First-principles data

Pu3CSb [Pm-3m, no. 221] was studied in r2SCAN, where its closest Pu–C contact distance equals 2.46 Å and its closest Pu–Sb contact distance equals 3.48 Å.
Rb4CoH6 [Im-3m, no. 229] was studied in r2SCAN, where its reflectance dip wavelength equals 690 nm and its reflectivity at the dip equals 0.0 %.
rhombohedral Th2Fe7 [R-3m, no. 166] was studied in r2SCAN, where its density of states at the Fermi level with spin-orbit coupling equals 0.76 per eV per atom.
Within r2SCAN+rVV10, Rb3U3SnSe8 [R-3m] is found to have an E_f of -1.44 eV atom⁻¹.